compound & symmetry & theory & remark & highest zone-center phonon frequency [cm⁻¹] \\
\hline
HfPtPdCu & I-4m2 & PET-MAD-S 1.6 (machine-learned potential) & without LO-TO splitting & 183 \\